Relaxed structures from a DFT study of a Ge vacancy near the interface of Al2O3 on Ge(001)

They can include metastable forms and reference structures, such as a clean host or a free molecule. Learned potentials proposed many of the starting structures, and made any amorphous part.

A periodic cell (Al52Ge95H4O90, charge -1, net moment 1 μB), relaxed in HSE06:
241
Lattice="11.3521 0 0 0 11.3521 0 0.9681 0.4424 29.8057" pbc="T T T"
O 8.543 8.738 0.085
Ge 2.077 1.956 0.539
Ge 4.402 4.228 0.487
Ge 5.039 10.544 0.483
Ge 7.482 1.417 0.695
Ge 10.633 4.872 0.784
Ge 1.103 6.549 0.826
Ge 7.488 7.444 0.833
Ge 9.894 9.703 0.872
Ge 3.373 0.315 1.92
Ge 5.994 2.935 1.937
Ge 0.349 3.035 1.968
Ge 3.109 5.744 1.976
Ge 5.884 8.791 2.03
Ge 8.876 5.858 2.126
Ge 0.268 8.481 2.089
Ge 8.813 0.074 2.195
Ge 1.795 10.118 3.254
Ge 10.335 1.544 3.418
Ge 7.379 4.4 3.397
Ge 4.515 7.243 3.37
Ge 4.67 1.587 3.531
Ge 1.812 4.309 3.502
Ge 10.229 7.23 3.648
Ge 7.395 10.005 3.573
Ge 0.413 0.13 4.82
Ge 8.857 2.969 4.812
Ge 5.986 5.846 4.821
Ge 3.137 8.681 4.799
Ge 6.034 0.126 4.945
Ge 3.212 2.947 4.95
Ge 0.366 5.748 4.903
Ge 8.824 8.649 5.013
Ge 1.792 1.51 6.338
Ge 7.48 1.559 6.307
Ge 10.282 4.347 6.297
Ge 4.62 4.423 6.303
Ge 1.758 7.238 6.273
Ge 4.585 10.036 6.292
Ge 10.308 10.102 6.297
Ge 7.402 7.193 6.35
Ge 8.897 0.153 7.743
Ge 0.352 2.951 7.739
Ge 6.045 2.981 7.705
Ge 3.2 5.841 7.714
Ge 8.868 5.766 7.72
Ge 0.339 8.638 7.7
Ge 3.217 11.446 7.744
Ge 6.005 8.64 7.753
Ge 4.662 1.535 9.145
Ge 1.813 4.384 9.146
Ge 10.282 7.2 9.139
Ge 1.776 10.019 9.111
Ge 10.304 1.548 9.187
Ge 7.468 4.358 9.151
Ge 4.602 7.225 9.185
Ge 7.452 10.074 9.164
Ge 0.466 0.16 10.526
Ge 3.187 2.884 10.574
Ge 8.842 2.937 10.605
Ge 0.392 5.807 10.571
Ge 6.053 5.781 10.554
Ge 8.869 8.625 10.57
Ge 3.209 8.686 10.581
Ge 6.013 11.451 10.642
Ge 10.402 10.057 11.866
Ge 4.677 4.303 11.952
Ge 10.328 4.339 11.951
Ge 7.385 7.242 12.005
Ge 1.785 7.272 12.01
Ge 2.019 1.292 12.089
Ge 7.469 1.522 12.105
Ge 4.3 10.325 12.079
Ge 11.735 2.769 13.324
Ge 3.269 5.755 13.284
Ge 5.78 8.725 13.299
Ge 9.062 11.426 13.348
Ge 8.957 5.832 13.358
Ge 0.481 8.845 13.44
Ge 6.103 3.034 13.558
Ge 7.452 10.014 14.524
Ge 1.835 4.264 14.592
Ge 10.338 7.351 14.679
Ge 2.188 10.252 14.724
Ge 4.562 7.155 14.816
Ge 7.744 4.31 14.866
Ge 10.532 1.341 14.978
Ge 5.337 2.11 15.805
Ge 11.806 5.824 15.836
Ge 6.39 5.993 16.009
Ge 8.63 8.524 16.026
Ge 6.968 0.416 16.083
Ge 8.632 2.307 16.14
Ge 3.023 2.772 16.167
Ge 2.773 8.316 16.156
Ge 0.859 11.53 16.551
O 7.514 7.233 16.712
O 1.493 6.972 16.879
H 11.03 5.096 16.954
O 1.768 1.839 17.156
O 5.961 3.171 17.194
O 9.087 9.478 17.386
O 3.503 9.078 17.524
H 7.024 11.371 17.539
O 3.363 3.681 17.682
O 5.765 5.865 17.714
O 8.695 2.443 17.981
O 11.687 10.944 18.09
O 6.422 9.152 18.183
Al 5.049 4.298 18.367
Al 6.569 7.362 18.531
Al 1.769 3.139 18.598
Al 0.92 6.756 18.602
Al 4.736 9.166 18.688
Al 6.99 2.426 18.805
O 1.547 5.084 18.912
O 5.775 1.231 19.034
O 11.356 3.054 18.98
Al 8.327 9.363 18.977
O 10.67 6.218 19.335
O 1.218 8.293 19.251
O 8.086 7.592 19.416
Al 11.663 9.754 19.393
Al 9.817 2.246 19.518
O 6.461 3.922 19.58
O 5.026 7.677 19.581
O 4.265 4.816 19.849
O 10.02 9.166 19.851
O 4.419 10.412 19.908
Al 11.173 4.6 20.022
O 7.673 10.664 20.004
Al 5.99 11.314 20.128
O 8.046 1.927 20.245
O 2.428 3.012 20.25
Al 9.736 7.441 20.335
Al 2.616 4.921 20.389
O 10.204 0.721 20.547
O 9.721 3.756 20.659
O 1.32 10.695 20.7
Al 5.572 4.414 21.077
O 2.899 6.568 21.126
Al 3.064 10.472 21.073
Al 8.464 0.327 21.309
O 0.981 4.97 21.345
Al 4.475 7.475 21.252
Al 8.352 3.12 21.545
Al 11.568 0.44 21.634
O 5.617 6.109 21.671
O 11.114 7.396 21.729
O 8.737 6.957 21.82
Al 2.683 2.366 21.873
Al 1.334 6.631 21.943
O 6.245 11.579 21.899
O 3.421 0.649 21.994
O 4.544 3.277 22.032
O 3.488 8.989 21.989
O 6.216 8.495 22.108
O 0.933 1.877 22.324
O 7.201 4.207 22.269
Al 7.032 6.961 22.261
O 8.739 1.684 22.519
O 8.45 10.348 22.653
Al 4.907 0.617 22.998
Al 9.993 7.097 23.057
Al 6.74 9.84 23.1
O 11.236 10.883 23.141
O 2.555 3.237 23.483
O 1.654 6.738 23.604
Al 3.844 9.074 23.74
Al 4.279 3.446 23.78
O 5.108 10.391 23.801
O 7.355 6.425 23.933
Al 9.723 10.245 23.936
Al 0.869 2.687 24.033
Al 7.073 4.575 24.054
Al 8.837 1.832 24.235
O 10.345 5.786 24.233
O 9.952 8.458 24.171
O 4.814 1.817 24.278
O 10.266 2.887 24.386
O 4.412 7.603 24.383
O 7.348 2.762 24.518
O 5.271 4.766 24.497
Al 1.023 10.906 24.543
O 2.577 10.025 24.622
Al 12.088 5.925 24.73
O 7.105 9.101 24.826
O 1.289 1.229 25.036
O 9.008 11.568 24.952
O 0.842 4.233 25.163
Al 9.904 4.381 25.366
Al 4.872 6.335 25.428
Al 7.613 7.447 25.361
O 8.128 4.696 25.631
O 11.207 10.052 25.571
Al 10.685 8.256 25.929
Al 5.157 1.453 26.021
O 11.982 6.978 26.147
O 6.564 11.717 26.144
Al 7.285 3.223 26.28
Al 6.402 9.964 26.263
O 3.696 0.584 26.439
O 9.012 7.631 26.402
Al 3.218 10.146 26.355
O 6.317 6.863 26.461
Al 2.095 1.441 26.736
O 2.732 3.099 26.665
O 3.74 5.87 26.709
Al 8.383 11.667 26.69
O 5.653 2.953 26.78
O 8.498 2.133 26.859
Al 0.88 3.834 26.943
O 4.852 9.603 26.924
O 10.42 4.041 27.02
O 2.729 8.507 26.958
O 1.674 10.979 27.212
Al 2.115 6.837 27.27
O 7.899 9.96 27.304
Al 11.247 10.565 27.424
O 11.909 2.162 27.468
O 9.965 11.734 27.542
Al 3.414 4.356 27.625
O 10.677 8.906 27.637
Al 10.113 2.263 27.742
O 1.735 5.092 27.851
Al 8.955 8.662 27.936
Al 6.385 6.817 28.275
Al 3.859 8.612 28.419
O 6.244 5.192 28.888
O 7.987 7.468 28.908
H 5.569 10.464 28.947
O 2.572 1.369 29.019
O 2.539 7.316 28.972
O 5.231 7.791 29.034
Al 2.118 11.049 28.983
H 11.021 5.015 29.221
O 11.757 10.773 29.284
O 9.571 2.577 29.398
O 3.948 3.777 29.367
O 3.283 9.929 29.421
O 7.317 0.726 29.72

A periodic cell (Al52Ge95H4O90, charge -2), relaxed in HSE06:
241
Lattice="11.3521 0 0 0 11.3521 0 0.9681 0.4424 29.8057" pbc="T T T"
O 8.532 8.772 0.078
Ge 2.064 1.972 0.533
Ge 4.391 4.248 0.488
Ge 5.011 10.583 0.466
Ge 7.484 1.434 0.701
Ge 10.601 4.895 0.756
Ge 1.078 6.564 0.816
Ge 7.471 7.48 0.821
Ge 9.883 9.732 0.867
Ge 3.346 0.34 1.921
Ge 5.978 2.956 1.924
Ge 0.31 3.05 1.937
Ge 3.078 5.758 1.966
Ge 5.843 8.815 2.002
Ge 8.845 5.881 2.106
Ge 0.242 8.497 2.078
Ge 8.784 0.082 2.203
Ge 1.753 10.142 3.244
Ge 4.471 7.273 3.348
Ge 10.296 1.57 3.403
Ge 7.339 4.432 3.381
Ge 4.641 1.621 3.52
Ge 1.767 4.324 3.48
Ge 10.19 7.253 3.631
Ge 7.343 10.022 3.561
Ge 0.36 0.15 4.808
Ge 8.809 2.993 4.79
Ge 5.935 5.876 4.799
Ge 3.088 8.702 4.782
Ge 5.986 0.151 4.93
Ge 3.169 2.974 4.934
Ge 0.318 5.763 4.88
Ge 8.771 8.664 4.993
Ge 1.698 7.257 6.25
Ge 1.744 1.533 6.31
Ge 7.427 1.589 6.286
Ge 10.223 4.373 6.271
Ge 4.562 4.465 6.287
Ge 7.344 7.217 6.33
Ge 4.522 10.071 6.269
Ge 10.24 10.122 6.283
Ge 3.146 0.117 7.727
Ge 8.815 0.166 7.732
Ge 0.288 2.967 7.699
Ge 5.994 3.023 7.676
Ge 8.807 5.79 7.697
Ge 3.131 5.875 7.711
Ge 0.267 8.647 7.676
Ge 5.936 8.669 7.719
Ge 4.598 1.577 9.095
Ge 10.233 1.575 9.142
Ge 1.711 4.41 9.117
Ge 7.405 4.402 9.134
Ge 10.201 7.224 9.128
Ge 1.691 10.037 9.084
Ge 4.525 7.293 9.164
Ge 7.355 10.088 9.157
Ge 3.124 2.93 10.519
Ge 5.974 5.846 10.511
Ge 11.691 11.495 10.496
Ge 5.926 0.161 10.618
Ge 8.792 2.956 10.564
Ge 11.659 5.827 10.572
Ge 8.782 8.647 10.564
Ge 3.122 8.749 10.588
Ge 10.267 4.322 11.949
Ge 4.603 4.358 11.868
Ge 10.288 10.069 11.89
Ge 1.946 1.281 11.97
Ge 7.407 1.569 12.044
Ge 1.702 7.304 11.989
Ge 7.288 7.283 11.999
Ge 4.171 10.459 12.091
Ge 3.18 5.773 13.235
Ge 11.699 2.751 13.4
Ge 5.89 2.963 13.434
Ge 8.791 5.753 13.383
Ge 5.717 8.846 13.358
Ge 11.71 8.815 13.443
Ge 8.923 11.438 13.359
Ge 4.5 1.176 14.53
Ge 1.809 4.289 14.616
Ge 10.195 7.314 14.65
Ge 4.458 7.214 14.749
Ge 7.31 10.15 14.676
Ge 2.057 10.277 14.694
Ge 7.472 4.249 14.848
Ge 10.335 1.382 15.004
Ge 11.734 5.848 15.82
Ge 6.478 0.713 15.951
Ge 3.096 2.661 16.015
Ge 6.273 6.048 15.963
Ge 8.543 8.554 16.024
Ge 2.716 8.361 16.142
Ge 8.377 2.338 16.181
Ge 0.768 11.588 16.523
O 7.468 7.208 16.683
O 1.442 7.011 16.835
H 11.014 5.118 16.972
O 1.755 1.834 17.057
H 6.167 0.297 17.383
O 9.094 9.445 17.39
O 6.222 3.288 17.524
O 3.422 3.58 17.545
O 3.537 9.053 17.496
O 5.649 5.918 17.664
O 8.756 2.44 17.942
O 11.732 10.916 18.072
Al 4.985 4.281 18.176
O 6.452 9.129 18.173
Al 1.831 3.115 18.524
Al 6.575 7.338 18.518
Al 0.983 6.715 18.588
Al 4.764 9.152 18.674
O 1.718 5.077 18.823
Al 7.016 2.466 18.887
O 11.434 3.034 18.964
Al 8.338 9.322 18.984
O 1.262 8.259 19.242
O 5.777 1.306 19.263
O 10.745 6.159 19.331
O 8.114 7.533 19.386
Al 11.7 9.722 19.381
Al 9.879 2.199 19.49
O 5.059 7.671 19.588
O 4.464 4.68 19.788
O 10.058 9.11 19.836
O 4.454 10.383 19.905
Al 11.194 4.532 20.034
O 8.206 1.748 20.125
O 6.933 3.808 20.101
O 7.684 10.582 20.055
O 2.522 2.975 20.187
Al 6.027 11.285 20.193
Al 2.759 4.865 20.311
Al 9.772 7.385 20.318
O 10.316 0.659 20.554
O 9.75 3.698 20.626
O 1.378 10.649 20.695
O 2.992 6.499 21.093
Al 3.114 10.453 21.074
Al 5.663 4.403 21.156
Al 8.583 0.319 21.259
Al 8.183 3.193 21.332
O 1.08 4.898 21.271
Al 4.538 7.478 21.269
Al 11.657 0.405 21.637
O 5.641 6.103 21.696
O 11.168 7.307 21.72
O 8.766 6.968 21.828
Al 2.727 2.381 21.855
Al 1.404 6.541 21.905
O 3.438 0.636 22.011
O 3.522 8.967 22.002
O 6.209 11.456 21.982
O 4.541 3.323 22.06
O 6.237 8.465 22.145
O 0.982 1.869 22.309
Al 7.068 6.921 22.306
O 8.614 1.74 22.427
O 7.297 4.279 22.447
O 8.503 10.358 22.643
Al 4.887 0.575 23.059
Al 10.034 7.087 23.052
Al 6.756 9.875 23.062
O 11.279 10.877 23.149
O 2.567 3.23 23.495
O 1.711 6.647 23.572
Al 4.288 3.462 23.805
Al 3.858 9.054 23.758
Al 9.744 10.257 23.934
O 5.101 10.364 23.886
Al 0.883 2.673 24.02
O 7.371 6.449 23.998
Al 8.813 1.857 24.124
Al 7.114 4.582 24.153
O 10.366 5.783 24.248
O 10.006 8.46 24.161
O 4.821 1.825 24.292
O 10.273 2.868 24.361
O 4.411 7.592 24.418
O 7.358 2.737 24.614
O 5.287 4.764 24.555
O 2.583 10.009 24.635
Al 1.042 10.902 24.554
Al 12.11 5.909 24.722
O 7.143 9.142 24.826
O 9.026 11.616 24.927
O 1.305 1.225 25.045
O 0.838 4.216 25.169
Al 9.932 4.354 25.363
Al 7.628 7.499 25.378
Al 4.903 6.335 25.451
O 11.219 10.059 25.581
O 8.162 4.684 25.699
Al 10.711 8.258 25.924
Al 5.174 1.477 26.032
O 12.022 6.986 26.128
O 6.577 0.39 26.151
Al 6.414 9.995 26.25
O 3.717 0.587 26.441
Al 7.306 3.209 26.351
O 9.037 7.657 26.404
Al 3.25 10.148 26.354
O 6.335 6.9 26.485
Al 2.114 1.437 26.735
O 2.749 3.097 26.657
O 3.772 5.877 26.738
Al 8.405 11.698 26.672
O 5.648 2.971 26.825
Al 0.901 3.822 26.946
O 8.474 2.132 27.012
O 10.441 4.013 27.028
O 2.764 8.509 26.964
O 4.88 9.619 26.959
O 1.699 10.972 27.22
Al 2.144 6.836 27.264
O 7.918 9.987 27.297
Al 11.27 10.566 27.419
O 11.942 2.156 27.497
O 9.996 11.738 27.523
Al 3.443 4.347 27.615
O 10.707 8.905 27.647
Al 10.137 2.256 27.773
O 1.757 5.088 27.845
Al 8.973 8.69 27.927
Al 6.388 6.843 28.287
Al 3.873 8.623 28.432
O 6.253 5.217 28.906
O 7.992 7.498 28.9
H 5.54 10.533 28.919
O 2.607 1.365 29.015
O 2.535 7.327 28.971
Al 2.13 11.051 28.987
O 5.235 7.8 29.073
H 10.996 5.055 29.185
O 11.765 10.798 29.29
O 3.949 3.786 29.371
O 3.282 9.925 29.449
O 9.645 2.561 29.456
O 7.304 0.758 29.731

A periodic cell (Al52Ge95H4O90, charge -2), relaxed in HSE06:
241
Lattice="11.3521 0 0 0 11.3521 0 0.9681 0.4424 29.8057" pbc="T T T"
O 8.526 8.729 0.079
Ge 2.062 1.943 0.524
Ge 4.393 4.217 0.482
Ge 5.026 10.529 0.466
Ge 7.468 1.403 0.691
Ge 10.614 4.857 0.767
Ge 1.088 6.532 0.818
Ge 7.474 7.429 0.83
Ge 9.88 9.691 0.868
Ge 3.349 0.288 1.898
Ge 5.976 2.916 1.928
Ge 0.325 3.014 1.948
Ge 3.09 5.723 1.967
Ge 5.862 8.772 2.017
Ge 8.858 5.836 2.114
Ge 0.249 8.46 2.075
Ge 8.791 0.053 2.188
Ge 1.77 10.088 3.244
Ge 10.312 1.523 3.404
Ge 7.361 4.379 3.386
Ge 4.497 7.219 3.358
Ge 4.643 1.558 3.506
Ge 1.79 4.282 3.484
Ge 10.213 7.209 3.632
Ge 7.373 9.981 3.56
Ge 0.381 0.099 4.803
Ge 8.832 2.941 4.8
Ge 5.963 5.817 4.809
Ge 3.112 8.645 4.786
Ge 6 0.098 4.92
Ge 3.185 2.908 4.925
Ge 0.344 5.722 4.882
Ge 8.804 8.622 4.994
Ge 1.762 1.474 6.312
Ge 7.438 1.529 6.285
Ge 10.262 4.323 6.273
Ge 4.597 4.373 6.277
Ge 1.74 7.193 6.265
Ge 7.386 7.167 6.326
Ge 4.557 10.006 6.268
Ge 10.274 10.077 6.29
Ge 8.832 0.12 7.726
Ge 0.327 2.917 7.706
Ge 6.013 2.944 7.701
Ge 8.844 5.733 7.693
Ge 3.173 5.762 7.696
Ge 0.321 8.61 7.675
Ge 5.979 8.608 7.716
Ge 3.188 11.415 7.717
Ge 4.617 1.492 9.14
Ge 10.235 1.546 9.131
Ge 7.446 4.329 9.132
Ge 4.604 7.15 9.117
Ge 10.271 7.163 9.097
Ge 1.758 9.994 9.091
Ge 1.796 4.3 9.152
Ge 7.388 10.042 9.163
Ge 0.359 11.48 10.43
Ge 6.039 5.742 10.539
Ge 0.368 5.75 10.521
Ge 3.182 8.562 10.48
Ge 8.84 8.579 10.504
Ge 3.19 2.828 10.623
Ge 8.812 2.928 10.598
Ge 5.964 11.445 10.657
Ge 10.34 10.025 11.785
Ge 10.304 4.346 11.948
Ge 1.79 7.179 11.937
Ge 1.766 1.33 12.035
Ge 4.672 4.296 11.987
Ge 7.414 7.194 11.972
Ge 4.363 10.058 11.998
Ge 7.44 1.515 12.11
Ge 0.667 8.967 13.227
Ge 11.635 2.797 13.35
Ge 3.288 5.771 13.316
Ge 5.862 8.61 13.276
Ge 9.07 11.435 13.3
Ge 9.029 5.904 13.353
Ge 6.169 3.093 13.582
Ge 2.568 10.849 13.674
Ge 7.45 10.036 14.476
Ge 1.8 4.287 14.586
Ge 10.466 7.508 14.607
Ge 7.854 4.334 14.901
Ge 4.541 7.237 14.866
Ge 10.678 1.13 14.952
Ge 5.353 2.173 15.819
Ge 11.759 5.863 15.827
Ge 6.97 0.452 16.034
Ge 6.435 6.038 15.977
Ge 8.674 8.589 15.988
Ge 8.763 2.231 16.11
Ge 2.557 8.553 16.099
Ge 3.043 2.887 16.21
O 7.565 7.288 16.671
H 10.845 5.094 16.811
Ge 1.313 11.405 16.817
O 1.377 6.931 16.944
O 6.012 3.195 17.225
O 1.824 2.009 17.269
O 9.103 9.508 17.386
O 3.48 9.173 17.458
H 6.995 11.35 17.476
O 3.431 3.841 17.682
O 5.841 5.901 17.712
O 8.738 2.409 17.97
O 6.407 9.184 18.178
O 11.758 10.949 18.232
Al 5.095 4.36 18.373
Al 6.573 7.404 18.513
Al 1.792 3.231 18.633
Al 0.904 6.756 18.64
Al 4.703 9.194 18.643
Al 7.008 2.436 18.776
O 5.801 1.234 19.036
O 11.376 3.083 19.048
O 1.556 5.102 18.973
Al 8.349 9.382 18.971
O 1.246 8.266 19.349
O 10.659 6.215 19.375
O 8.081 7.619 19.419
Al 9.836 2.26 19.52
Al 11.687 9.728 19.483
O 6.493 3.927 19.604
O 5.001 7.709 19.557
O 4.299 4.857 19.869
O 10.025 9.163 19.875
O 4.412 10.426 19.9
O 7.69 10.667 20.012
Al 11.177 4.609 20.079
Al 6.002 11.305 20.115
O 8.063 1.929 20.236
O 2.466 3.056 20.282
Al 9.723 7.444 20.345
Al 2.649 4.948 20.43
O 10.218 0.735 20.577
O 9.715 3.77 20.692
O 1.333 10.68 20.785
Al 5.591 4.432 21.086
Al 3.083 10.485 21.09
O 2.923 6.58 21.177
Al 4.491 7.497 21.237
Al 8.489 0.34 21.299
O 0.993 4.993 21.395
Al 8.332 3.128 21.533
Al 11.58 0.457 21.659
O 5.634 6.134 21.672
O 8.737 6.966 21.832
O 11.114 7.417 21.752
Al 2.701 2.388 21.889
O 6.236 11.554 21.905
O 3.433 0.669 22.006
O 4.56 3.298 22.05
Al 1.342 6.664 21.96
O 3.512 9.005 22.001
O 6.223 8.515 22.111
O 0.949 1.895 22.342
O 7.2 4.217 22.287
Al 7.037 6.983 22.271
O 8.711 1.695 22.522
O 8.459 10.364 22.657
Al 4.912 0.625 23.008
Al 9.994 7.11 23.068
Al 6.741 9.873 23.083
O 11.228 10.91 23.168
O 2.571 3.248 23.507
O 1.646 6.78 23.628
Al 3.852 9.084 23.749
Al 4.294 3.458 23.792
O 5.111 10.405 23.826
O 7.358 6.437 23.943
Al 9.717 10.259 23.946
Al 0.881 2.696 24.045
Al 7.079 4.587 24.064
Al 8.833 1.842 24.232
O 10.341 5.796 24.245
O 9.946 8.47 24.184
O 4.824 1.825 24.289
O 10.265 2.891 24.397
O 4.417 7.618 24.403
O 7.348 2.771 24.536
O 5.279 4.778 24.513
O 2.577 10.033 24.628
Al 1.022 10.917 24.557
Al 12.084 5.937 24.735
O 7.11 9.117 24.825
O 9.001 11.582 24.964
O 1.291 1.238 25.055
O 0.84 4.244 25.168
Al 9.904 4.387 25.372
Al 4.876 6.345 25.435
Al 7.613 7.466 25.363
O 8.129 4.705 25.645
O 11.206 10.059 25.583
Al 10.68 8.262 25.937
Al 5.154 1.461 26.03
O 11.975 6.981 26.161
O 6.56 11.727 26.158
Al 7.282 3.232 26.292
Al 6.399 9.973 26.258
O 3.696 0.587 26.448
O 9.009 7.637 26.409
Al 3.219 10.15 26.356
O 6.318 6.874 26.465
O 2.727 3.102 26.669
O 3.741 5.874 26.713
Al 8.376 11.678 26.702
Al 2.097 1.443 26.76
O 5.645 2.963 26.789
O 8.486 2.143 26.889
Al 0.879 3.837 26.947
O 4.853 9.606 26.929
O 10.419 4.044 27.027
O 2.729 8.509 26.959
O 1.671 10.975 27.215
Al 2.113 6.84 27.27
O 7.894 9.965 27.308
Al 11.242 10.569 27.427
O 11.906 2.169 27.483
O 9.962 11.741 27.548
Al 3.416 4.358 27.623
O 10.672 8.911 27.645
Al 10.108 2.269 27.752
O 1.737 5.094 27.853
Al 8.948 8.666 27.943
Al 6.378 6.816 28.275
Al 3.855 8.61 28.42
O 6.232 5.189 28.883
O 7.979 7.461 28.902
H 5.568 10.453 28.925
O 2.573 1.359 28.991
O 2.533 7.317 28.97
O 5.225 7.788 29.038
Al 2.112 11.038 28.983
H 11.004 5.011 29.201
O 11.751 10.774 29.287
O 9.57 2.574 29.411
O 3.94 3.767 29.36
O 3.279 9.923 29.426
O 7.305 0.716 29.706
